Ti7Pd9Sb9 (C2) | r2SCAN | Fermi velocity 1.25 10⁵ m/s
AlTe (P63/mmc) | HSE06 | calculated band gap 1.48 eV